## LiGa₂ (Fm3̄m), on the lattice of AuGa2
DFT-PBE results
lowest ω_opt(Γ) (< 0 if imaginary): 82.52 cm-1

## Rb₃KCr₂O₅ (C2/c)
PBE+U results
largest single-site spin moment (m_max): 2.800 μ_B